Calculations on a (11-20) slab of AgBaBi in P63/mmc, hexagonal (7.4 Å thick film) with PBEsol yield a calculated band gap of 0.00 eV.

Calculations on a (010) slab of Co2Si2VW in Pmc21, orthorhombic (6.8 Å thick film) with PBEsol yield a calculated band gap of 0.00 eV.